First-principles data

formula  space group  case  functional  remark  energy of substitution [eV]
FeAl5  I4/mcm  Hg substituting for Al (2-fold site), 1 in 40  r2SCAN  -  1.18
tetragonal BaSe₂S  P-42₁m, #113  K_Ba defect, 1 in 8  SCAN+rVV10  doubtful: it includes the strain energy of another functional's geometry  3.09
monoclinic Cd₅STe₄  Cm, #8  Se_Te defect (site 2 of 4), 1 in 12  r2SCAN+D4  doubtful: it includes the strain energy of another functional's geometry  -0.39
rhombohedral ZrYN₂  R-3m, #166  Nb_Zr defect, 1 in 7  BEEF-vdW  doubtful: it includes the strain energy of another functional's geometry  1.59
A15 Nb3Si  Pm-3n  Ca substituting for Nb, 1 in 24  PET-OMAD-S (machine-learned potential)  -  2.24
tetragonal ditantalum silicide (Ta₂Si)  I4/mcm, #140  substitutional vanadium impurity at the silicon site, 1 in 8  HSE06  -  2.12
cubic SnTi₃  Pm-3m, #221  As_Ti defect, 1 in 24  PBEsol  -  -0.89
triclinic Ti₄CO₅  P-1, #2  Hf_Ti defect (next to 1 C and 5 O), 1 in 12  PBEsol  doubtful: two programs disagree under PBEsol  -0.27
tetragonal Ga₂CuNiIr₄  P4/mmm, #123  Pt_Ni defect, 1 in 4  PBEsol  -  0.72
brownmillerite barium indate  -  Si_In defect (6-fold site), 1 in 8  r2SCAN+D3(BJ)-ATM  -  -1.67
W2C  P-31m  Mg substituting for W, 1 in 18  HSE06  -  0.09
delafossite CuYO₂  R-3m, #166  P_O defect, 1 in 26  PBEsol  -  5.90